{"compound": "bare NiSi(010), in the setting Pnma, whose b is the shortest axis", "system": "surface Si atom (bonded to 4 Ni and Si, and to C of the adsorbate; level with the adsorbate-free surface's top heavy atom) beside reacted MgCp2 (split into C5H5Mg (on Ni) and C5H5 (on Ni and Si)), coverage 0.89 per nm²", "method": "r2SCAN+rVV10", "remark": "the thin slab distorts; the surface is metastable, as it has a lower form; other products may be lower", "smallest bond length d(Si–Ni) [angstrom]": 2.30, "distance from Si to its farthest bonded Ni neighbor [angstrom]": 2.62, "d_Si-Si [angstrom]": 2.45, "Si(surface)-C(adsorbate) bond distance [angstrom]": 1.92}